Computed values

With r2SCAN, we obtain for ScZrW4 (F-43m) a L* of 83, a CIE 1976 a* coordinate of -3, a CIELAB b* of 0.00 and a chroma in the CIE L*a*b* colour space of 3.
With r2SCAN, we obtain for Y6C2AsS3 (C2/m) a DOS at the Fermi level of 0.17 per eV per atom.
Calculations on CoCr2SeS3 (Imm2) with r2SCAN yield a stiffness coefficient c11 of 151 GPa, a stiffness coefficient c12 of 47.4 GPa, a stiffness coefficient c13 of 63.5 GPa, a stiffness coefficient c22 of 153 GPa, a stiffness coefficient c23 of 65.3 GPa and a stiffness coefficient c33 of 133 GPa.
Calculations on Zr2Ni4GaSb (P-3m1) with r2SCAN yield a mean Zr Bader volume of 13.7 Å3, a mean Ni Bader volume of 14.4 Å3, a mean Ga Bader volume of 15.0 Å3 and a mean Sb Bader volume of 21.0 Å3.